Calculated properties

Crystal & Space group & Method & Remark & Result \\
\hline
Hf2FeNiBi2 & I-42d & r2SCAN meta-GGA & - & net moment 0.00 μB per atom \\
Mg$_{3}$Mn$_{4}$O$_{7}$ & No. 71 & r²SCAN+U shifted to the HSE06 gap & - & refractive index at 589 nm (along a) 1.97; refractive index at 589 nm (along b) 1.98; refractive index at 589 nm (along c) 1.98 \\
Ba7Ca & Fm-3m & r2SCAN meta-GGA & - & log moment slope with log volume 0.97; hydrostatic bulk modulus 8.3 GPa \\
La3Rh2Zn & P4/mmm & r2SCAN meta-GGA & - & reflectance (450 nm) 52 %; reflectance (550 nm) 55 %; reflectance (633 nm) 48 %; reflectance (650 nm) 47 % \\
MgIn$_{4}$S$_{7}$ & No. 164 & r²SCAN + spin-orbit coupling & - & valence spin splitting 0.00 meV; valence spin splitting coefficient α 0.00 eV Å; conduction spin splitting 0.00 meV; conduction spin splitting coefficient α 0.00 eV Å \\
Ag3NiSb3S8 & R-3m & r2SCAN meta-GGA & - & states at the Fermi level per eV per atom of its element (Ag 4d) 0.11; states at the Fermi level per eV per atom of its element (Ni 3d) 0.12; states at the Fermi level per eV per atom of its element (Sb 5s) 0.21; states at the Fermi level per eV per atom of its element (Sb 5p) 0.060; states at the Fermi level per eV per atom of its element (S 3p) 0.29 \\
La$_{2}$MgGa$_{7}$ & No. 115 & r2SCAN meta-GGA & metallic, and in good metals electrons carry most of the heat & electronic thermal conductivity by Wiedemann Franz at 300 K 16 W/(m K); bulk over shear modulus 2.46; longitudinal sound speed 4.12 km/s; transverse sound speed 2.12 km/s; mean sound speed 2.37 km/s; Debye temperature 257 K; minimum lattice thermal conductivity 0.62 W/(m K) \\
MnTa2NbS8 & Pmm2 & r²SCAN+rVV10 & - & log moment slope with log volume 0.76; hydrostatic bulk modulus 38.0 GPa \\
Y$_{6}$GaSe$_{5}$ & No. 12 & r2SCAN meta-GGA & - & states at the Fermi level per eV per atom of its element (Y 4d) 0.59; states at the Fermi level per eV per atom of its element (Ga 4s) 0.004; states at the Fermi level per eV per atom of its element (Ga 4p) 0.17; states at the Fermi level per eV per atom of its element (Se 4p) 0.065 \\
Ag$_{2}$HgO$_{2}$ & No. 96 & r2SCAN meta-GGA & - & electron density of states mass 1.2 m_e; effective density of conduction states at 300 K 3.3e+19 per cm³; distance to the next conduction band 1.65 eV; hole mass 2.9 m_e; hole density of states mass 3.5 m_e; effective density of valence states at 300 K 1.6e+20 per cm³ \\
Ca$_{8}$In$_{2}$Ge & No. 12 & r2SCAN meta-GGA & - & energy of formation -0.44 eV per atom \\
Pt$_{3}$Ag & No. 123 & r2SCAN meta-GGA & - & electrons per atom (filled shells, Pt 5d) 9.0; band centre from the Fermi level (filled shells, Pt 5d) -3.13 eV; electrons per atom (filled shells, Ag 4d) 9.8; band centre from the Fermi level (filled shells, Ag 4d) -4.34 eV \\
FrLiMgS$_{2}$ & No. 119 & r²SCAN+rVV10 & - & mean electron mass 0.44 electron masses \\
URhGa$_{5}$ & No. 123 & r2SCAN meta-GGA & - & field gradient Vzz (Rh) -3.39 ×10²¹ V/m²; field gradient's asymmetry (Rh) 0.00 \\
Sm4Si2O7Se3 & I41/amd & r2SCAN meta-GGA & 4f levels left out & energy above hull 0.0 meV/atom; density 6.52 g/cm³ \\
ordered Ba$_{0.75}$Sr$_{0.25}$Po & No. 65 & r²SCAN+rVV10 & - & hole mass (along c) 0.58 m_e; hole mass (along b) 0.59 m_e; hole mass (along a) 0.60 m_e \\
SrNi$_{2}$Sn & No. 194 & r2SCAN meta-GGA & - & states at Fermi level with spin-orbit coupling 0.58 per eV per atom \\
HfNF & No. 166 & r2SCAN meta-GGA & - & mean Bader charge (Hf) 2.57 e; mean Bader charge (N) -1.73 e; mean Bader charge (F) -0.83 e \\
SmDy$_{3}$S$_{6}$ & No. 11 & r2SCAN meta-GGA & 4f levels left out & calculated band gap 1.36 eV \\
Mn2Pd4Au3 & C2/m & r2SCAN meta-GGA & - & sizes of spin moments (with spin-orbit coupling, Mn) 4.24 μB \\
Ca$_{2}$MgPd$_{4}$Sn$_{3}$ & No. 115 & r2SCAN meta-GGA & - & electrons per atom (filled shells, Pd 4d) 9.5; band centre from the Fermi level (filled shells, Pd 4d) -3.30 eV; electrons per atom (filled shells, Sn 5s) 1.5; band centre from the Fermi level (filled shells, Sn 5s) -7.68 eV; electrons per atom (filled shells, Sn 5p) 3.2; band centre from the Fermi level (filled shells, Sn 5p) -2.81 eV \\
Au6Al2Ge & C2/m & r2SCAN meta-GGA & - & permittivity at 633 nm (ε1) -18; permittivity at 633 nm (ε2) 20 \\
C$_{6}$H$_{5}$F$_{3}$N$_{2}$OS & No. 62 & r²SCAN+rVV10 & - & nearest neighbours (H–N) 1.03 Å; nearest neighbours (C–H) 1.08 Å; nearest neighbours (C–O) 1.23 Å; nearest neighbours (C–F) 1.33 Å; nearest neighbours (C–C) 1.35 Å; nearest neighbours (C–N) 1.36 Å \\
Y$_{2}$NiGa$_{10}$ & No. 139 & r2SCAN meta-GGA & - & electrons per atom (filled shells, Ga 4p) 2.2; band centre from the Fermi level (filled shells, Ga 4p) -4.22 eV \\